Computed values

GaAs (F-43m), recoiling As atom, bonded to 4 Ga, 144-atom cell at 0 K, kicked about 3° off [110], 33° from pointing at a bonded neighbour, on a line that passes 0.2 Å from the As atom 4.0 Å ahead, one trajectory after a recoil of 27.1 eV | r²SCAN molecular dynamics | number of vacant As sites left 1 | number of vacant Ga sites left 0.00 | number of atoms left out of place (interstitial, shifted or on another element's site) 2 | number of atoms that took a like atom's site 2 | final distance of the struck atom from its site 4.6 Å